- VRuAs [F-43m], (111) surface, ending in V over Ru, from the bulk band edges: DFT (r2SCAN) electron affinity (EA) 3.58 eV
- Fe2MgO4 [Cmcm], (001) slab, MgO-terminated, with O beneath, from the bulk band edges: hybrid DFT (HSE06) electron affinity (EA) 4.50 eV